Computed values

rev-vdW-DF2 run on CCCC(CF)O adsorbed on the Al/Cu-terminated (001) surface of η2-CuAl, indexed with b < c < a (remark: the surface itself rearranges) finished: minimum adsorbate–surface C–Al distance = 2.00 Å, minimum adsorbate–surface O–Al distance = 1.80 Å, minimum adsorbate–surface C–Cu distance = 2.10 Å, length of the longest C-C bond within the adsorbed species = 1.47 Å, adsorbate C–O bond length = 1.34 Å, adsorbate C–F bond length = 1.41 Å